DFT results

- monoclinic HfO2, W(Hf), charge -1, spin 3/2, about C1 symmetry, nucleus: W with 7 O at 2.03 to 2.72 Å, part of the defect and with the most spin: PBEsol on HSE06 geometries (remark: transition-metal guests' couplings missed their lab check; much of the isotropic part may be the PAW potential's error; the PAW potential made test molecules' isotropic parts too large; the orbital term is left out, and may be large; the isotropic part lacks core polarization) isotropic component of the ¹⁸³W hyperfine interaction -94.7 MHz
- TiSi2 in Fddd, free-standing 0.58 nm diameter [100] nanowire, with a the shortest axis and c the longest, 9 atoms per repeat, as Ti3Si6, 300 K, current along the wire: PBEsol on rescaled r2SCAN geometries (remark: not checked against measurements; partly reconstructed from the ideal cut; gapped, so only thermal carriers conduct and the value is very unsure) G_ball 0.371 G₀, ballistic Landauer conductance per cross-sectional area G/A 0.110 ×10¹⁵ S/m², ballistic conductance per unit area normalised by its bulk value 0.164, σ/σ_bulk in the constant relaxation time approximation with τ = τ_bulk 0.0390, majority-spin ballistic conductance fraction G_maj/(G_maj + G_min) 48 %
- α-Al2O3 in R-3c, Mn on Al's site, charge +1, 3 unpaired electrons, no free-carrier scattering, 1e20 defects/cm³: PBEsol (partly with r2SCAN force constants) + T-matrix and Boltzmann transport (remark: the same calculation in r2SCAN missed its lab check on dopants that give free carriers; the defect's scattering is probably a little low; leaves out scattering by the defect's spin or reorientation) κL (⊥ c, 300 K) 33.2 W m-1 K-1, κph(300 K) along c 33.9 W m-1 K-1
- amorphous InGaZnO4 (a-InGaZnO4), In atom (bonded to 5 O; 3.92 Å from the defect) at an O vacancy holding two H (charge 0; as two H on metals; the missing O was bonded to 2 In and 1 Ga; nearest metals In at 2.0 Å, Ga at 2.0 Å, In at 2.9 Å, Ga at 3.6 Å and Ga at 3.9 Å): HSE06 on r2SCAN geometries (remark: such values missed their lab check, which had only other elements; a learned potential made the glass; includes a lasting rearrangement of the glass) C_Q(¹¹⁵In) -155 MHz
- clean NiSi(010) slab (Miller indices referred to the Pnma cell with b shortest), C atom (bonded to 3 H and C; 3.6 Å above the adsorbate-free surface's top heavy atom) of intact adsorbed AlEt3, θ = 0.89 nm⁻²: PBEsol ΔSCF on r2SCAN+rVV10 geometries (remark: not checked against measurements; the thin slab distorts; the surface is metastable, as it has a lower form; at best metastable, as a reacted form is lower) core-level C 1s binding-energy shift (relative to C bonded to 3 H and C in gaseous AlEt3, after adding the adsorbate-free surface's work function) -1.43 eV
- unimolecular decomposition of WCl3(OH)(g) to WCl2(OH)(g) and Cl(g): ωB97M-V//ωB97X-D3(BJ) (remark: not checked against measurements) dissociation energy at 0 K 3.77 eV
- rutile TiO2, nearest-neighbor H(i)–V(O) pair, charge +1, C2v symmetry, local vibrational mode: the highest of 2: HSE06 at r2SCAN's lattice (remark: the perfect host has unstable modes in r2SCAN; the H fills the vacancy) vibrational wavenumber in the harmonic approximation using a cell with 78 sites and a single k point 1138 cm-1
- cubic W in Im-3m: PBEsol + non-self-consistent spin-orbit coupling on rescaled r2SCAN geometries (remark: not checked against measurements) bulk ballistic G/A along [011] (T = 300 K) 0.824 ×10¹⁵ S/m²
- amorphous In-Ga-Zn oxide (In:Ga:Zn = 2:1:1), Ga atom (bonded to 6 O; 3.99 Å from the defect) at an O vacancy holding one H (charge -1; as H on metal; the missing O was bonded to 3 In and 1 Zn; nearest metals Zn at 1.9 Å, In at 2.2 Å, In at 2.2 Å, In at 2.8 Å and Zn at 3.5 Å): LAK on r2SCAN geometries (remark: such values missed their lab check; a learned potential made the glass; it may ionize in a larger cell; metals trap two of the electrons, and in HSE06 such forms are almost never as stable as charge +1; the sign means little, as η is near 1) gallium-71 quadrupolar coupling C_Q 6.4 MHz
- Al(CH3CH(CH2)CH3)2* + RhCl(PF3)2* → Al(CH3CH(CH2)CH3)2Cl* + Rh(PF3)2* on the Al/Rh-terminated RhAl(110) surface: RPBE//rev-vdW-DF2 (remark: this method puts whole depositions too far uphill; an adsorbate has partly split) energy of reaction with all species adsorbed separately -0.77 eV
- Re adatom on a free-standing 1T-SnS2 monolayer with a nearest-neighbour S divacancy across the layer, one vacancy in the top and one in the bottom face, at the transition state for crossing the sheet: r2SCAN+rVV10 (remark: the top is a crossing of two electronic states) out-of-plane distance from the center plane of the sheet 0.89 Å, Bader charge of Re 0.41 e, Hirshfeld spin population of Re, N↑ − N↓ 0.62 Bohr magnetons, total spin moment M_tot 1 Bohr magnetons, minimum Re–S separation 2.22 Å, minimum Re–Sn separation 2.73 Å
- the reaction RuO2* → RuO* + O* on Ru(0001) precovered with 5.9 I per nm², 1.02 nm² cell: optB88-vdW//rev-vdW-DF2 (remark: this method puts whole depositions too far uphill) energy of reaction with all species adsorbed separately -0.56 eV
- H/Si(111) at a coverage of one H on every top-layer Si atom, etch step (*Si)GeH2(OH) + H2O(g) → *SiH + GeH2(OH)2(g) (H2O breaking the last Ge-Si back bond), A_cell = 1.15 nm²: transition-state theory on rev-vdW-DF2//r2SCAN+rVV10 (remark: r2SCAN+rVV10 missed its lab check on barriers; the reference surface relaxed to a lower form) log10(r/s⁻¹) for barrier crossing per vacant site from the gas at 1 Torr and 25 °C -21.0, log10(r/s⁻¹) for barrier crossing per vacant site from the gas at 1 Torr and 250 °C -11.0, log10(r/s⁻¹) for barrier crossing per vacant site from the gas at 1 Torr and 600 °C -5.6, log₁₀ of the surface reaction rate constant k (s⁻¹) from the adsorbed state at 25 °C -16.6, log₁₀ of the surface reaction rate constant k (s⁻¹) from the adsorbed state at 250 °C -4.6, log₁₀ of the surface reaction rate constant k (s⁻¹) from the adsorbed state at 600 °C 1.7
- SiO2 on Si(001), Si dangling bond (backed by three Si, a centre of the Pb family) near the interface, 1.0 Å from interface 1 on the Si side: TASK (remark: one site in one model; the same calculation in HSE06 failed its lab check) Fermi energy relative to the Si VBM at which charge states 0 and -1 are equally stable 0.58 eV
- gas-phase dissociation SnH2(NMe3)⁻ (in loosely held pieces) → SnH(NMe3) + H⁻: ωB97M-V//ωB97X-D3(BJ) (remark: not checked against measurements) dissociation energy at 0 K 2.32 eV
- gas-phase dissociative electron attachment e⁻ + BHMeCl → BHCl⁻ + CH3: CCSD(T)//ωB97X-D3(BJ) (remark: not checked against measurements) thermodynamic threshold energy at 0 K 3.75 eV
- Sr-doped polar orthorhombic HfO2 (Pca2₁) with Sr on 3.12% of cation sites and charge-compensating vacancies on 1.56% of O sites, (111) film, -1% biaxial strain, one Hf31SrO63 SQS: r2SCAN+rVV10 average Born effective charge of Sr 2.66 e, average Born effective charge of Hf 5.17 e, average Born effective charge of O -2.59 e
- [Zn(HO2)2(H2O)3](aq), trigonal bipyramidal, singlet, ligand bound by 2 O, protonated at O ×2; ligand, in any protonation state: peroxide: ωB97M-V/SMD//B3LYP-D4 with 12 explicit outer waters summed IAO partial charge of the outer waters -0.02 e
- gaseous AsClBr, name: bromochloroarsenic: ωB97X-D3(BJ) zero-point energy 0.055 eV
- Ruddlesden-Popper phase Sr3Hf2O7, (001) film at 0% biaxial strain, space group Cmc21, the ideal Ruddlesden-Popper cell's axes a ≤ b, single domain at 0 K and fixed strain: r2SCAN+rVV10 with PBEsol's Born charges and ε∞ (remark: not checked against measurements) lowest principal static k-value 16.7, intermediate principal static relative permittivity 22.7, maximum static dielectric eigenvalue ε_max 31.9
- quartz (SiO2) in P3_221, nearest-neighbor C(Si)–C(O) pair, defect charge +2, C1 point symmetry: r2SCAN average C–O bond length over 2 bonds to one of the two C atoms in the defect 1.257 Å, length of the shortest C–O bond at the defect center 1.253 Å, total magnetic moment (spin contribution) 0 Bohr magnetons
- HfZrO4 in P21, P on Hf's site, an ordered alloy, with the pure elements as reservoirs: r2SCAN with HSE06 band edges (remark: not checked against measurements) defect formation energy at mid-gap 6.89 eV, preferred defect charge q with the electron chemical potential at mid-gap 1 e
- amorphous Si3N4 with 4.3 NH2 and 4.3 NH per nm², reaction N-H* + HfCl4 → N-HfCl3* + HCl at a full inhibitor layer of butanoic acid (bound by nPrCOOH + NH2* → C4H7O2* + NH3; 4.3 per nm²), 1.16 nm² cell: ωB97M-V//r2SCAN+rVV10 (remark: not checked against measurements; its edge-sharing tetrahedra may be unusually reactive; one patch of a glass that a learned potential made; the slab has a lower form) ΔE, separated reactants → separated products -0.27 eV
- Si-substituted Pbca ZrO2 (antipolar orthorhombic), Si/(all cations) = 9.38%, zero stress, one Zr29Si3O64 special quasirandom structure (SQS): r2SCAN (remark: not checked against measurements) shortest lattice parameter of the pseudocubic cell 5.021 Å, second-longest pseudocubic lattice parameter 5.107 Å, longest pseudocubic lattice constant 5.210 Å
- In–O bond cleavage in In(OH)F(H2O)-OIn(OH)2(H2O) (a cluster model of In2O3) by HF in aqueous solution, 3 extra explicit H2O, [etchant] = 1 M, incoming ligand coordinates to the metal first: PBE0-D3(BJ)/SMD//B3LYP-D4 (remark: this method missed its lab check; the metal has fewer neighbors than in many solids, so may react far more easily than its film; the metal may hold too few waters; ωB97M-V's barriers on metals are below measured ones; forms with a further bridge, which can be much lower, were left out) Gibbs free energy of activation ΔG‡ at 25 °C for the greatest climb from the reactants or any previously reached minimum 37.2 kJ/mol, lg(k/s⁻¹) per bond from Eyring theory at 25 °C and c(etchant) = 1 mol/L 6.3
- a 4-layer stack of MoSe2 in AbA BcB AbA BcB stacking, sites lettered from the bottom, anions in capitals, doped by two symmetric gates, carriers at 300 K, atoms held fixed, steps are vacuum above minus below, each extrapolated to the plane midway between the outermost atoms: r2SCAN+rVV10 (remark: this method missed its lab check) potential step ΔV at 3×10¹³ cm⁻² electron doping -20.8 mV
- PCl3 adsorbed on bare monoclinic ZrO2(-111), coverage 0.75 per nm², reacted: split into PCl2 (on O and Zr) and Cl (on Zr), 1 P-Cl bond opened: HSE06-D3//r2SCAN+rVV10 (remark: not checked against measurements; other products may be lower) energy of reactive adsorption from the gas phase, negative for exothermic adsorption -3.23 eV
- amorphous In-Ga-Zn oxide (In:Ga:Zn = 5:1:3), H atom (neighbours Zn at 1.64 Å (which has 3 O), In at 2.33 Å (5 O); nearest O at 2.73 and 2.73 Å) at an O vacancy holding one H (charge +1; as H on metal; the missing O was bonded to 2 In and 2 Zn; nearest metals Zn at 1.7 Å, In at 2.5 Å, In at 2.7 Å, Zn at 2.8 Å and Ga at 3.1 Å): r2SCAN (remark: such values missed their lab check, which had only other elements; a learned potential made the glass; includes a lasting rearrangement of the glass) quadrupolar coupling C_Q(²H) 0.046 MHz, EFG asymmetry parameter η 0.03
- tetragonal LaCu4P3 in P4/nmm, r²SCAN geometry: HSE06 + Boltzmann transport with a constant relaxation time (remark: the same calculation in r2SCAN missed its lab check on Hall coefficients for a constant mean free path; a component's sign depends on the scattering that is assumed) ordinary Hall coefficient R0 at 295 K in a weak field parallel to a (negative for electron-like carriers) 9.53 ×10⁻¹⁰ m³/C, weak-field ordinary Hall constant at 295 K for a c-axis field (positive if hole-like) -1.93 ×10⁻¹⁰ m³/C, directionally averaged low-field Hall coefficient R0 at T = 295 K 5.71 ×10⁻¹⁰ m³/C
- Ti(HCl)(NH2)Cl3 adsorbed on N/Ti-terminated TiN(100): optB88-vdW//rev-vdW-DF2 (remark: the same calculation in rev-vdW-DF2 missed its lab check) formation energy ΔEf with respect to solid titanium and gaseous HCl, NH3 and H2 -8.69 eV
- neutral P atom interacting with a second neutral P atom in vacuum, CM-frame energies, classical scattering off the repulsive wall of the lowest electronic state found: scalar-relativistic Hartree-Fock (remark: not checked against measurements) σm at 100 eV 3.07 Å², σm at 300 eV 1.62 Å², σm at 1000 eV 0.731 Å², σm at 3000 eV 0.299 Å²
- wurtzite GaN with Zn on 4.17% of the cation sites and Hf on 4.17% of the cation sites, stress-free, one quasi-random Ga44Zn2Hf2N48 cell: r2SCAN (remark: the same calculation in r2SCAN+rVV10 missed its lab check) in-plane optical dielectric constant (perpendicular to c) 5.49, electronic dielectric constant along [0001] 5.68